| Crystal | Case | Functional | Remark | Result |
|---|---|---|---|---|
| amorphous In-Ga-Zn oxide (In:Ga:Zn = 3:2:1) | metal with a share of the trapped electrons at an O vacancy holding one H (charge -1; with two electrons trapped on metals) | r²SCAN ΔSCF | not checked against measurements; a learned potential made the glass; most sites may ionize in a larger cell; some sites include a lasting rearrangement of the glass; most sites are probably less stable than at charge +1 | scatter (1σ) of the core-level Ga 2p binding-energy shift (over 18 sites where that is Ga) 0.29 eV; scatter (1σ) of the core-level In 3d binding-energy shift (over 39 sites where that is In) 0.29 eV |
| In-Ga-O in the amorphous phase (In:Ga at. ratio 1:2) | nearest metal to an H on metal at an O vacancy holding two H (charge +2) | LAK ΔSCF on r²SCAN geometries | not checked against measurements; a learned potential made the glass; some sites aren't minima in HSE06; some sites include a lasting rearrangement of the glass | scatter (1σ) of the core-level Ga 2p binding-energy shift (over 8 sites where that is Ga) 0.22 eV |
| amorphous Ga-Zn oxide (Ga:Zn = 5:1) | nearest metal to an H on metal at an O vacancy holding two H (charge +2) | r²SCAN ΔSCF | not checked against measurements; a learned potential made the glass | scatter (1σ) of the core-level Ga 2p binding-energy shift (over 8 sites where that is Ga) 0.24 eV |
| Ga-Zn-O in the amorphous phase (Ga:Zn at. ratio 1:5) | metal atom (of those within 4 Å) whose 1s level changes most at interstitial H (charge +1) | HSE06 ΔSCF on r²SCAN geometries | not checked against measurements; a learned potential made the glass; some sites include a lasting rearrangement of the glass | scatter (1σ) of the core-level Ga 2p binding-energy shift (over 6 sites where that is Ga) 0.36 eV; scatter (1σ) of the core-level Zn 2p binding-energy shift (over 22 sites where that is Zn) 0.40 eV |
| In-Ga-O in the amorphous phase (In:Ga at. ratio 2:1) | metal atom (of those within 4 Å) whose 1s level changes most at interstitial H (charge +1) | LAK ΔSCF on r²SCAN geometries | not checked against measurements; a learned potential made the glass; some sites include a lasting rearrangement of the glass | scatter (1σ) of the core-level Ga 2p binding-energy shift (over 14 sites where that is Ga) 0.17 eV; scatter (1σ) of the core-level In 3d binding-energy shift (over 19 sites where that is In) 0.25 eV |
| In-Ga-O in the amorphous phase (In:Ga at. ratio 1:5) | nearest metal to an H on metal at an O vacancy holding one H (charge +1) | LAK ΔSCF on r²SCAN geometries | not checked against measurements; a learned potential made the glass; some sites aren't minima in HSE06; some sites include a lasting rearrangement of the glass | scatter (1σ) of the core-level Ga 2p binding-energy shift (over 24 sites where that is Ga) 0.35 eV |